According to RPBE, CrFe4S8Ti3 in P-3m1 (remark: doubtful: it includes the strain energy of another functional's geometry) has an energy of mixing from TiFeS2 and CrFeS2 in the P-3m1 structure of 1.868 meV/atom.